Simulation summary

With DFT-PBEsol, we obtain for HfAu2 [No. 139] (compare: elements) a volume V from the PBE functional revised for solids (PBEsol) of 17.96 A^3/atom, a PBEsol formation energy of -0.611 eV per atom and a maximum local magnetic moment (PBEsol) of 0.00 μ_B.